When trigonal Ba4AlIn3Sn4H4 [P3m1, No. 156] is calculated with HSE06, the alloy formation enthalpy from the P3m1 parent compounds BaInSnH and BaAlSnH is 0.809 meV atom⁻¹. We ran vdW-DF-C09 on monoclinic Ba2AlInSn2H2 [Pm, No. 6] (remark: doubtful: it includes the strain energy of another functional's geometry) and found that its alloy formation enthalpy from the P3m1 parent compounds BaInSnH and BaAlSnH is 1.641 meV atom⁻¹.